First-principles data

| formula | system | method | remark | ¹¹⁵In NMR quadrupolar coupling parameter C_Q [MHz] |
|---|---|---|---|---|
| amorphous InGaZnO4 of low density (5.24 g/cm³) | In atom (bonded to 6 O at 2.04 to 2.43 Å), defect-free, quenched sample 7 | r2SCAN with semicore states | such values missed their lab check, which had only other elements; a learned potential made the glass; the sign means little, as η is near 1 | 206 |